DFT results

With harmonic transition-state theory on r2SCAN+rVV10//rev-vdW-DF2, we obtain for the reaction RuCp2* → Ru(Cp)* + (Cp)* on Ru(0001) precovered with 10.1 O per nm² (1.59 nm² cell) (remark: the same calculation in rev-vdW-DF2 missed its lab check on clean surfaces' barriers; DFT didn't follow the whole path; may be too fast, as any rise to the separated fragments isn't counted) a log10(k_f/s⁻¹) at 200 °C of -9.6, a log10(k_f/s⁻¹) at 300 °C of -5.6 and a log10(k_f/s⁻¹) at 400 °C of -2.7. With harmonic transition-state theory on RPBE//rev-vdW-DF2, we obtain for H loss from SiH3N(CH3)2* to give SiH2N(CH3)2* and H* on the Si-terminated (110) facet of Mo3Si already carrying 17.7 Mo adatoms per nm² (A = 1.35 nm²) (remark: it may split as it lands; the saddle is mainly another motion than the bond's breaking; may be too fast, as any rise to the separated fragments isn't counted) a log10(k_f/s⁻¹) at 200 °C of 8.8, a log10(k_f/s⁻¹) at 300 °C of 9.5 and a log10(k_f/s⁻¹) at 400 °C of 10.0. With harmonic transition-state theory on RPBE//rev-vdW-DF2, we obtain for the reaction Cu(dmap)2* → Cu(dmap)* + dmap* on Al/Cu-terminated η2-CuAl(001) (axes b < c < a) (dmap: 1-dimethylamino-2-propoxide) (remark: the saddle has no imaginary mode on a rigid slab; it probably has a faster way to split) a log10(k_f/s⁻¹) at 200 °C of 13.0, a log10(k_f/s⁻¹) at 300 °C of 13.1, a log10(k_f/s⁻¹) at 400 °C of 13.1, a log10 k_b (s⁻¹ per site, unit coverages) at 300 °C of 3.6 and a log10 of the reaction probability per gas-surface collision at 300 °C of 0.0. With harmonic transition-state theory on optB88-vdW//rev-vdW-DF2, we obtain for the reaction Al(CH3CH(CH2)CH3)(iPr-amd)* → Al(iPr-amd)* + CH3CH(CH2)CH3* on Al/Cu-terminated θ-CuAl2(101) (iPr-amd: N,N'-diisopropylacetamidinate) (remark: the same calculation in rev-vdW-DF2 missed its lab check on barriers) a log10(k_f/s⁻¹) at 200 °C of 5.9, a log10(k_f/s⁻¹) at 300 °C of 7.3, a log10(k_f/s⁻¹) at 400 °C of 8.3 and a log10 k_b (s⁻¹ per site, unit coverages) at 300 °C of 9.6. Calculations on the reaction AlF2I* → AlF2* + I* on Al-terminated D023-ZrAl3(110) with harmonic transition-state theory on r2SCAN+rVV10//rev-vdW-DF2 (remark: the same calculation in rev-vdW-DF2 missed its lab check on barriers) yield a log10(k_f/s⁻¹) at 200 °C of 11.7, a log10(k_f/s⁻¹) at 300 °C of 11.9, a log10(k_f/s⁻¹) at 400 °C of 12.0, a log10 k_b (s⁻¹ per site, unit coverages) at 300 °C of 11.6 and a log10 of the reaction probability per gas-surface collision at 300 °C of 0.0. With harmonic transition-state theory on r2SCAN+rVV10//rev-vdW-DF2, we obtain for the reaction Ir(EtCp)(cod)* + O* → Ir(cyclo[C(CHCH3)CHCHCHCH])(cod)* + OH* on Ir(211) (cod: 1,5-cyclooctadiene) (remark: the same calculation in rev-vdW-DF2 missed its lab check on barriers; an adsorbate's ring lies on the surface, and has nearly left its metal; a lower path, on which other bonds change too, may exist; the barrier may be far too high, as the path may not begin at the reactant's lowest pose) a log10 of the forward rate constant in s⁻¹ at 200 °C, per site at unit coverages of -6.7, a log10 of the forward rate constant in s⁻¹ at 300 °C, per site at unit coverages of -3.1, a log10 of the forward rate constant in s⁻¹ at 400 °C, per site at unit coverages of -0.6 and a log10 k_b (s⁻¹ per site, unit coverages) at 300 °C of -11.3. With harmonic transition-state theory on rev-vdW-DF2, we obtain for the reaction TiBr* + H* → Ti* + HBr* on Si/Ti-terminated C54-TiSi2(131) (axes a < b < c) (remark: this method missed its lab check on barriers; no saddle, and the path may rise further) a log10 of the forward rate constant in s⁻¹ at 200 °C, per site at unit coverages of -10.7, a log10 of the forward rate constant in s⁻¹ at 300 °C, per site at unit coverages of -6.3 and a log10 of the forward rate constant in s⁻¹ at 400 °C, per site at unit coverages of -3.2. With harmonic transition-state theory on rev-vdW-DF2, we obtain for SiH3OC(CH3)(CHC(CH3)(O))(ads) → acac(ads) + SiH3(ads) on NiSi(010) with Ni/Si termination (axes b < a < c) (acac: acetylacetonate) (remark: this method missed its lab check on barriers; a lower, chelated state may have been missed) a log10(k_f/s⁻¹) at 200 °C of 6.2, a log10(k_f/s⁻¹) at 300 °C of 7.6 and a log10(k_f/s⁻¹) at 400 °C of 8.6. With harmonic transition-state theory on RPBE//rev-vdW-DF2, we obtain for the reaction Hf(CH3O)(MeCp)2* → Hf(CH3O)(MeCp)* + (MeCp)* on Hf/N-terminated HfN(100) (remark: only an estimate, as no saddle converged) a log10(k_f/s⁻¹) at 200 °C of 11.2, a log10(k_f/s⁻¹) at 300 °C of 11.6, a log10(k_f/s⁻¹) at 400 °C of 11.9 and a log10 k_b (s⁻¹ per site, unit coverages) at 300 °C of 2.8. Calculations on the formation of HCO* and OH* from HCOOH* on molybdenum (110) precovered with CO at an areal density of 10.7 × 10¹⁴ cm⁻² (A = 1.12 nm²) with harmonic transition-state theory on optB88-vdW//rev-vdW-DF2 (remark: the same calculation in rev-vdW-DF2 missed its lab check on clean surfaces' barriers; the barrier may be too high, as the path starts above the reactants' lowest state) yield a log10(k_f/s⁻¹) at 200 °C of 5.0, a log10(k_f/s⁻¹) at 300 °C of 6.4, a log10(k_f/s⁻¹) at 400 °C of 7.4 and a log10 k_b (s⁻¹ per site, unit coverages) at 300 °C of -1.5. Calculations on the reaction Rh(C2H4)2(acac)* → Rh(C2H4)2* + acac* on Rh(111) precovered with 5.1 C2H5 per nm² (1.57 nm² cell, acac: acetylacetonate) with harmonic transition-state theory on r2SCAN+rVV10//rev-vdW-DF2 (remark: the same calculation in rev-vdW-DF2 missed its lab check on clean surfaces' barriers; DFT didn't follow the whole path; the slab's lower magnetic state isn't used; may be too fast, as any rise to the separated fragments isn't counted) yield a log10(k_f/s⁻¹) at 200 °C of -13.3, a log10(k_f/s⁻¹) at 300 °C of -8.7, a log10(k_f/s⁻¹) at 400 °C of -5.4 and a log10(s_r) at 300 °C, with s_r the reactive sticking coefficient without blocking by the layer of -20.0. Calculations on MoO(HCl)(NH2)Cl3* → MoO(NH2)Cl3* + HCl* on the Mo/N-terminated β-Mo2N(001) surface with harmonic transition-state theory on optB88-vdW//rev-vdW-DF2 (remark: the same calculation in rev-vdW-DF2 missed its lab check on barriers; only an estimate, as no saddle converged) yield a log10(k_f/s⁻¹) at 200 °C of 10.2, a log10(k_f/s⁻¹) at 300 °C of 10.6, a log10(k_f/s⁻¹) at 400 °C of 10.8 and a log10 k_b (s⁻¹ per site, unit coverages) at 300 °C of -7.9. With harmonic transition-state theory on r2SCAN+rVV10//rev-vdW-DF2, we obtain for the reaction OH* → H* + O* on Co/Si-terminated CoSi2(110) (remark: the same calculation in rev-vdW-DF2 missed its lab check on barriers) a log10(k_f/s⁻¹) at 200 °C of 4.7, a log10(k_f/s⁻¹) at 300 °C of 6.1, a log10(k_f/s⁻¹) at 400 °C of 7.1 and a log10 k_b (s⁻¹ per site, unit coverages) at 300 °C of 0.1. With harmonic transition-state theory on optB88-vdW//rev-vdW-DF2, we obtain for the reaction Ni(CH2CHCH2)(Cp)* → Ni(CH2CCH2)(Cp)* + H* on Ni-terminated δ-Ni2Si(100) (axes b < a < c) precovered with 2.9 N(CH3)2 per nm² (A = 1.05 nm²) (remark: the same calculation in rev-vdW-DF2 missed its lab check on clean surfaces' barriers; the layer rearranges into a higher form than its reference, and a lower one may exist; an adsorbate's ring lies on the surface, and has nearly left its metal; may be too fast, as any rise to the separated fragments isn't counted) a log10(k_f/s⁻¹) at 200 °C of 2.3, a log10(k_f/s⁻¹) at 300 °C of 4.3 and a log10(k_f/s⁻¹) at 400 °C of 5.7. With harmonic transition-state theory on rev-vdW-DF2, we obtain for the reaction SiH3CH3* → CH3* + SiH3* on Si-terminated MnP-type RhSi(011) (axes b < a < c) precovered with 8.8 Cl per nm² (A = 1.58 nm²) (remark: this method missed its lab check on clean surfaces' barriers; a pose with a barely broken bond is lower; an adsorbed state may be short-lived; the saddle has no imaginary mode on a rigid slab) a log10(k_f/s⁻¹) at 200 °C of 1.8, a log10(k_f/s⁻¹) at 300 °C of 3.2 and a log10(k_f/s⁻¹) at 400 °C of 4.1. Calculations on the reaction Si3H8* → SiH3SiH2SiH2* + H* on Ru/Si-terminated CsCl-type RuSi(110) precovered with 12.3 O per nm² (0.97 nm² cell) with harmonic transition-state theory on optB88-vdW//rev-vdW-DF2 (remark: the same calculation in rev-vdW-DF2 missed its lab check on clean surfaces' barriers; the surface itself rearranges; the layer rearranges into a lower form than its reference; an adsorbed state may be short-lived; it may split as it lands; the layer has a lower arrangement that the search missed; counts from the reactant's rearranged layer; the search may have missed a lower arrangement of the layer; may include a further rebuilding of the surface) yield a log10(k_f/s⁻¹) at 200 °C of 3.3, a log10(k_f/s⁻¹) at 300 °C of 4.7 and a log10(k_f/s⁻¹) at 400 °C of 5.7.